Computed values

reaction Ti(N(CH3)2)Cl2* → Ti(N(CH3)2)Cl* + Cl* on Si/Ti-terminated Ti5Si3(0001)
functional: rev-vdW-DF2
remark: the program warned about an electronic state
TS Ti···Cl distance (bond cleavage): 2.96 Å
transition-state imaginary-mode wavenumber with immobile slab atoms, sign dropped: 91 cm⁻¹
net Bader charge of the adsorbate at the transition state: -0.60 e
zero-point energy contribution to the forward activation barrier: -0.02 eV